Calculated properties

| formula | symmetry | method | result |
|---|---|---|---|
| CaCd2Cl6 | R3 | r²SCAN+rVV10 | mn* parallel to the (001) plane 0.45 m₀; electron mass parallel to the c-axis 0.56 m₀ |
| Ba2MgAu3Sb4 | P-4m2 | r²SCAN+rVV10 | 5p orbital population per Sb atom (occupied states) 4.1; normalized first moment of the occupied Sb 5p projected density of states about EF -3.28 eV |
| C13H17NOS | P-1 | r²SCAN+rVV10 shifted to the HSE06 gap | static refractive index n(0) 1.75; high-frequency relative permittivity 3.06; index of refraction at 589 nm 1.79; long-wavelength birefringence 0.143; birefringence at 589 nm 0.164; νd 24 |
| BaCaGa4O8 | Imm2 | r²SCAN shifted to the HSE06 gap | index of refraction for a-polarized light (589 nm) 1.78; index of refraction along b at a wavelength of 589 nm 1.81; RI at 589 nm (along c) 1.81 |
| Rb3Y3HfS8 | R-3m | r²SCAN+rVV10 | average QTAIM charge of Rb 0.82 e; average QTAIM charge of Y 2.03 e; average QTAIM charge of Hf 2.29 e; average QTAIM charge of S -1.35 e |
| Lu3U2O10 | C2/m | r²SCAN+U | average Bader volume of Lu 11.3 Å³; average Bader volume of U 14.0 Å³; average Bader volume of O 12.1 Å³ |
| SrPt2AlGe | P4/nmm | r2SCAN | bare Drude plasma energy 5.05 eV; minimum unscreened plasma energy over polarizations 3.95 eV; lowest plasmon energy ħω_pl 14.31 eV; localized surface plasmon resonance quality factor −ε1/ε2 at 633 nm 1.1; αs (opaque sample) 35 %; visible light transmittance of a 10 nm film 45 % |
| Rb2WF6 | P-3m1 | r²SCAN+U | magnetic polarization J 0.15 T |